Computed values

amorphous Si3N4 film surface with NH2 and NH site densities of 4.3 and 4.3 nm⁻², respectively, reaction N-H* + MoCp2H2 → N-MoH(C5H5)2* + H2 (MoCp2H2 = bis(cyclopentadienyl)dihydridomolybdenum), 1.16 nm² cell / r2SCAN+rVV10 (remark: its edge-sharing tetrahedra may be unusually reactive; one patch of a glass that a learned potential made; the slab has a lower form) / r(Mo–N) for the bond formed, product structure 2.15 Å
AlN(0001) with θ(NH2) = 0.75 and θ(NH3) = 0.25 per top-layer Al atom, reaction N-H* + Mo(NtBu)2(NMe2)2 → N-Mo(NtBu)2(NMe2)* + HNMe2 (Mo(NtBu)2(NMe2)2 = bis(tert-butylimido)bis(dimethylamido)molybdenum), 1.00 nm² cell / r2SCAN+rVV10 (remark: the polar slab has an unscreened field) / r(Mo–N) for the bond formed, product structure 2.00 Å